Computed values

We ran LAK on r²SCAN geometries on an In atom (neighbours O at 1.98, 2.08, 2.10 and 2.10 Å; nearest metal Ga at 3.16 Å; 2.65 Å from the defect) at an O vacancy (charge +1; the missing O was bonded to 2 In and 2 Ga; nearest metals In at 2.0 Å, Ga at 2.1 Å, Ga at 2.3 Å, In at 2.6 Å and Zn at 2.9 Å) in glassy InGaZnO₄ (remark: a learned potential made the glass; it may ionize in a larger cell; this form is never the stable one in HSE06) and found that its local s spin magnetization inside the PAW sphere is 0.005 electrons, its p contribution to the atom's net spin in its projector augmented-wave (PAW) sphere is 0.000 electrons and its net spin of d character in the atom's projector augmented-wave sphere is 0.001 electrons. When a Ga atom (neighbours O at 1.84, 1.85, 1.89 and 1.92 Å; nearest metal Ga at 3.14 Å; 4.67 Å from the defect) at an O vacancy (charge +1; the missing O was bonded to 2 Ga and 1 Zn; nearest metals Ga at 1.9 Å, Zn at 1.9 Å, Ga at 2.5 Å, Zn at 3.0 Å and Ga at 3.4 Å) in gallium zinc oxide (amorphous, 1 Ga per 1 Zn) is calculated with LAK on r²SCAN geometries (remark: a learned potential made the glass; this form is never the stable one in HSE06), the local s spin magnetization inside the PAW sphere is 0.001 electrons, the p contribution to the atom's net spin in its projector augmented-wave (PAW) sphere is 0.002 electrons and the net spin of d character in the atom's projector augmented-wave sphere is 0.001 electrons.